tetragonal BaMgGa (#129) / DFT-PBEsol / lowest q = 0 optical phonon frequency ν_opt (minus sign if imaginary): 67.44 cm-1 / basal-plane ρe-ph at 300 K: 52.62 μΩ·cm / e-ph resistivity at 300 K (I ∥ c): 461.7 μΩ·cm / dimensionless electron–phonon coupling λel-ph: 0.689 / electron MFP at 300 K: 3.061 nm
cubic ordered Mg0.75Hg0.25Te (#215), at 2 GPa / DFT-PBEsol (remark: without LO-TO splitting) / highest Γ-point phonon frequency: 281 cm-1
Ti2N2O (I4/mmm) / HSE12s / calculated minimum direct energy gap: 2.328 eV
tetragonal IrNiCu (#107), at 7.5 GPa / DFT (LDA) / D(E) averaged from about 0.2 eV below to about 0.2 eV above EF: 1.194 states/eV per atom / mean magnitude of the group velocity on the Fermi surface: 2.841 10⁵ m/s